DFT results

When Nb$_3$Ru (Pm$\bar{3}$n, cubic) is calculated with optB88-vdW, the atomic volume is 17.2 A^3/atom.

We ran HSE06 hybrid DFT on Sc$_2$GaN$_3$ (Immm, orthorhombic) (in the unit cell of Sc$_2$AlN$_3$) and found that its calculated bandgap is 1.93 eV.

When SrMgPCl (P3m1, trigonal) is calculated with r2SCAN meta-GGA, the density ρ is 2.769 g/cc, the average nearest-neighbor distance is 2.650 angstrom, the unit cell dimension a is 4.235 angstrom, the c-axis lattice parameter is 6.886 angstrom and the mean distance d$_{avg}$ of the 4 nearest atoms from the Mg site is 2.568 angstrom.

We ran r²SCAN+rVV10 on Hf$_2$SnS$_3$Se$_3$ (P3m1, trigonal) and found that its atomic volume is 24.0 A^3/atom.

When YHf$_2$Rh$_3$ (P4/mmm, tetragonal) is calculated with r2SCAN meta-GGA, the formation enthalpy is -0.92 eV/atom.

When Sc$_2$TiNbGe$_2$ (P$\bar{4}$m2, tetragonal) is calculated with HSE06 hybrid DFT, the formation enthalpy is -0.80 eV/atom.

When Ta2WB6 (R-3m) is calculated with PET-OMat-S (machine-learned potential), the atomic volume is 9.1 A^3/atom.

When MoGeSi (P$\bar{6}$2m, hexagonal) is calculated with r2SCAN meta-GGA, the calculated bandgap is 0.00 eV.

We ran DD-r²SCANH on Cd$_2$Ga$_2$S$_5$ (P$\bar{3}$m1, trigonal) and found that its calculated bandgap is 1.93 eV.

When Mg$_2$YSnN (P4/mmm, tetragonal) is calculated with HSE06 hybrid DFT (remark: doubtful: it includes the strain energy of another functional's geometry), the formation enthalpy is -0.84 eV/atom.

We ran SG4 on LuScIn$_4$S$_8$ (C2/m, monoclinic) (-3% biaxial strain parallel to (010), zero out-of-plane strain) and found that its calculated bandgap is 0.00 eV.

We ran PET-MAD-S 1.6 (machine-learned potential) on In3AlPSb3 (Amm2) (on the lattice of In3AlAsSb3) and found that its lowest optical-branch frequency at the BZ center (negative for an imaginary mode) is 35.48 cm^-1.